ZrN in P6_3/mmc, no. 194, sheared by +0.75% between the [11-20] and [0001] axes | PBE | average nearest-neighbour interatomic distance 2.286 angstrom | d_min(N–first shell) 2.286 angstrom | longest N–neighbour distance in the first coordination sphere 2.301 angstrom